Calculated properties

At the rev-vdW-DF2 level, CCCC* → 2 C2* on Al/Co-terminated CoAl(110) (remark: this method missed its lab check) shows an activation energy from the adsorbed reactant of 1.62 eV.

According to DFT (PBEsol), a Fe interstitial defect (Fe_i) in c-BAs (uncharged, 2 unpaired e⁻) (remark: from a small supercell, whose images affect the defect strongly) has an onsite force constant Φii of the iron atom along any direction of 10.0 eV/Å².

At the DD-r2SCAN level, a Ti substitutional (Ti_C) in C (Fd-3m) (energetically preferred configuration in each charge state) shows a (−/0) thermodynamic transition level above the valence band edge of 4.30 eV, a pressure derivative of the (0/-1) level position above the valence-band maximum of 8 meV/GPa and a pressure derivative of the (0/-1) level depth below the conduction-band minimum of -3 meV/GPa.

At the HSE06 + Boltzmann transport with a constant mean free path level, NaSi6 (Cmcm) (r2SCAN-optimized geometry with lattice parameters a < b < c) (remark: the same calculation in r2SCAN missed its lab check; so anisotropic that a polycrystal's value can lie far from the mean) shows a single-band carrier concentration at 295 K from the absolute value of the mean RH of 0.977 ×10²² cm⁻³ and a μ_Hall/ℓ (T = 295 K, MFP ℓ in nm) of 2.71 cm²/Vs.